First-principles data

| Formula | Space group | Method | Result |
|---|---|---|---|
| TiSb2 (211) surface | I4/mcm | DFT-PBE | WF 4.28 eV |
| BiPb2F7 | Imm2 | DFT-PBEsol | formation energy from the elements -2.33 eV per atom |